Simulation summary

[DFT (r2SCAN)] Wadsley–Roth Nb9VO25: largest electronic linear electro-optic coefficient r^el = 0.22 pm/V